formula	space group	system	method	remark	result
BiIn<sub>2</sub>SbTe<sub>6</sub>	Cm	shear strain of +6.75% between the [100] and [010] directions	OFR2	doubtful: the k-mesh, or the interpolation on it, may be too coarse	average DOS within approximately ±0.2 eV of the Fermi level 0.087 states/eV per atom
Li<sub>5</sub>Pt	P4/mmm	-	DFT-HSE06	-	mean atomic volume 16.7 Å³/atom